Computed values

* fluorinated wurtzite ZnO (10-10) surface with an F coverage of 11.9 nm⁻², ligand transfer F* + SiBr(CH3)3 → Br* + SiF(CH3)3, which hands Br to a top Zn atom (originally bonded to 4 F and 1 O), 1.34 nm² supercell: r2SCAN+rVV10 (remark: this method missed its lab check on barriers; the barrier may be largely the molecule's release from another site; the surface is metastable, as it has a lower form) activation barrier relative to the adsorbed state 0.55 eV, ETS relative to the separated reactants -0.18 eV, Ea,rev (from the adsorbed products) 1.15 eV
* Si(100)-(2×1), with one Cl on each dimer atom, etch step Cl2(g) → Cl (held as an anion, near the surface but with no covalent bond to it) + Cl (on the site's own Si and its neighbour Si), with the surface's Si-Si parted (the first reaction of Cl2 near the Si-Ge back bond of (*Ge)(*Si)(*SiCl)SiCl; Ge in place of one of the site's Si neighbours), 1.18 nm² cell: HSE06-D3(BJ)//r2SCAN+rVV10 with a ωB97M-V cluster correction (remark: r2SCAN+rVV10 missed its lab check on barriers; another bond may react more easily) activation barrier relative to the adsorbed reactants 1.03 eV, ETS (relative to separated reactants) 0.87 eV, backward barrier 0.77 eV, overall activation barrier ΔE‡ (largest uphill difference between any state and a subsequent one) 1.03 eV